compound  space group  case  lab value  theory  ΔHf [eV/atom]
In2RaPo4  Fddd, no. 70  -  -  r2SCAN  -0.76
Ru6UGdC2  Fm-3m, no. 225  -  -  r2SCAN  -0.21
SnSrBa2N  P4/mmm, no. 123  -  -  PBEsol  -0.62
CuHgGaSe3  C2221  -  -  r2SCAN  -0.45
Al2Au4MgSc2  Amm2, no. 38  nonmagnetic calculation  -  r2SCAN  -0.70
Cs2RbLiSn4  Cmcm  -  -  r2SCAN  -0.38
potassium metaarsenate (KAsO3)  I4_132, no. 214  -  -  r2SCAN  -1.53
Mn7Ti6H2  C2/m, no. 12  -  -  PBEsol  -0.28
Au2ScSi2  I4/mmm, no. 139  -  -  r2SCAN  -0.40
rubidium tetraiodozincate (Rb2ZnI4)  P2_1/m, no. 11  -  -  HSEsol  -1.27
Lu4O5S  P2/m, no. 10  -  -  PBE  -3.24
WHgSr2O6  P2_1/c, no. 14  -  -  r2SCAN  -2.40
Mn4Cu3SrO12  Im-3, no. 204  -  -  r2SCAN  -1.79
sodium ditelluride (Na2Te2)  P6_3/mmc, no. 194  -  NaTe (phase not stated): formation enthalpy -173.3 kJ/mol, or -0.8981 eV/atom  r2SCAN+rVV10  -0.84
LiRh2Ir  Imm2  -  -  PBE  -0.15
SrPd5Sb3  Cmcm  no spin  -  r2SCAN  -0.65